Simulation summary

With r2SCAN, we obtain for MgPt(BO₃)₂ (R3̄) an in-plane (ab) hole effective mass of 2.8 m_0 and a m*h,∥c of 1.6 m_0.
With r2SCAN+rVV10, we obtain for Rb₃CeBi₃S₈ (R3̄m) an in-plane (ab) hole effective mass of 1.0 m_0 and a m*h,∥c of 4.3 m_0.
Calculations on CaCoP2O7 (P-1) with r2SCAN+U yield an effective mass of holes at 10° to the a-axis of 5.9 m_0 and a hole mass 32° off the (010) normal of 14 m_0.
With r2SCAN, we obtain for Ra(BF₄)Cl (Pmn2₁) an a-axis hole effective mass of 1.4 m_0 and a m*h,∥c of 1.8 m_0.
With r2SCAN, we obtain for Rb₂PO₃ (C2/m) a m* of holes at 10° from the c-axis of 1.6 m_0, a hole effective mass along [010] of 13 m_0 and a hole mass 10° off the bc-plane normal of 31 m_0.
With r2SCAN+U+rVV10, we obtain for Cs₃CuMn₂Cl₉ (C2/m) a hole mass along an axis tilted 2° from [101̄] of 0.78 m_0, a hole mass along an axis tilted 18° from [101] of 3.2 m_0 and a hole effective mass along [010] of 4.9 m_0.
With r2SCAN+rVV10, we obtain for C₅H₈N₄O₃ (P2₁) an a-axis hole effective mass of 2.9 m_0 and a hole effective mass along [010] of 19 m_0.
With r2SCAN+U, we obtain for SrMg₁₄CoO₁₆ (Pmmm) an a-axis hole effective mass of 2.8 m_0 and a hole effective mass along [010] of 10 m_0.
With r2SCAN+rVV10, we obtain for tetraindium tritelluride (Pnnm) a hole effective mass along [010] of 0.095 m_0, a m*h,∥c of 0.45 m_0 and an a-axis hole effective mass of 0.67 m_0.
With r2SCAN, we obtain for BaPa2O6 (P-3m1) an in-plane (ab) hole effective mass of 3.2 m_0 and a m*h,∥c of 1.8 m_0.
Calculations on C5H8O3S2 (P21/c) with r2SCAN+rVV10 yield a hole mass along an axis tilted 25° from [101] of 1.4 m_0 and a hole mass along an axis tilted 22° from [101̄] of 21 m_0.
With r2SCAN+rVV10, we obtain for NaBaLaCl₆ (P3̄1c) an in-plane (ab) hole effective mass of 19 m_0 and a m*h,∥c of 3.9 m_0.
Calculations on GdVO₃ (Pc) with r2SCAN+U yield an effective mass of holes at 4° to the a-axis of 1.8 m_0, an effective hole mass along a direction tilted 4° from the normal to the a–b plane of 4.4 m_0 and a hole effective mass along [010] of 15 m_0.
With r2SCAN, we obtain for GaZrF₅ (P2₁/c) an effective mass of holes at 5° to the a-axis of 7.8 m_0, a hole effective mass along [010] of 11 m_0 and an effective hole mass along a direction tilted 5° from the normal to the a–b plane of 20 m_0.
With r2SCAN+rVV10, we obtain for ZnC₄N₂H₄I₂ (P2₁/m) an effective hole mass along a direction tilted 19° from the normal to the a–b plane of 1.0 m_0 and an effective mass of holes at 19° to the a-axis of 4.0 m_0.
With r2SCAN, we obtain for InAlO₃ (P6₃/mmc) an in-plane (ab) hole effective mass of 3.1 m_0 and a m*h,∥c of 1.2 m_0.
Calculations on Ba2SrGa2O6 (I4/mmm) with r2SCAN yield an in-plane (ab) hole effective mass of 0.86 m_0.
With r2SCAN, we obtain for CmCd3P3 (P63/mmc) an in-plane (ab) hole effective mass of 0.37 m_0 and a m*h,∥c of 1.6 m_0.
With r2SCAN+rVV10, we obtain for Ba₂ThTiS₆ (C2/m) a hole effective mass along [010] of 0.63 m_0, a m* of holes at 4° from the c-axis of 1.2 m_0 and a hole mass 4° off the bc-plane normal of 8.1 m_0.
Calculations on Tl5At2F3 (C2/m) with r2SCAN+rVV10 yield a hole mass 7° off the bc-plane normal of 0.27 m_0, a hole effective mass along [010] of 0.61 m_0 and a m* of holes at 7° from the c-axis of 1.6 m_0.
With r2SCAN+U, we obtain for CuMg14CoO16 (Pmmm) an a-axis hole effective mass of 2.0 m_0 and a m*h,∥c of 7.8 m_0.
Calculations on C₆H₈MnO₄ (C2/c) with r2SCAN+rVV10 yield a hole mass 4° off the bc-plane normal of 16 m_0 and a hole effective mass along [010] of 20 m_0.
Calculations on C3H8N4O2 (P21/c) with r2SCAN+rVV10 yield a hole mass along an axis tilted 28° from [101] of 2.5 m_0, a hole mass along an axis tilted 18° from [101̄] of 3.5 m_0 and a hole effective mass along [010] of 26 m_0.
With r2SCAN, we obtain for uranyl metavanadate (Pnma) a hole effective mass along [010] of 4.2 m_0, a m*h,∥c of 11 m_0 and an a-axis hole effective mass of 14 m_0.